With HSE06 ΔSCF on r2SCAN+rVV10 geometries, we obtain for an O atom (in O3Ru; bonded to Ru, and to Si of the surface) of reacted RuO4 (split into O3Ru (on Ge and Si) and O (on Si)) on Si0.5Ge0.5(100)-(2×1) slab whose dimer atoms each carry one H (at a coverage of 0.82/nm²) (remark: its lab check passed, but had no case like this; one random arrangement of the alloy; other products may be lower) an O 1s BE (vs. E_vac of the adsorbate-free surface, one-point calibration to experiment) of 535.15 eV.